Calculated properties

K4 P2 Zn1 (R3̄m) by DFT-PBE → ΔHf -0.4 eV/atom
tetragonal GeO₂, point defect F_O, 1 in 16 by vdW-DF-cx (remark: doubtful: it includes the strain energy of another functional's geometry) → substitution energy E_sub 0.4 eV